Computed values

| Formula | Symmetry | System | Theory | Remark | Result |
|---|---|---|---|---|---|
| Pd2Pu | I4/mmm | (001) facet | RPBE | relaxed again to a volume 10% larger than its try's | RPBE adsorption energy of CO -1.16 eV |
| B2BeIr2 | I4/mmm | (103) facet | DFT-PBE | - | surface energy 2.11 J/m² |